Simulation summary

r²SCAN predicts that LuPdIn in P-62m has an ε′(633 nm) of -2.0 and an imaginary relative permittivity (2nk) at 633 nm of 17.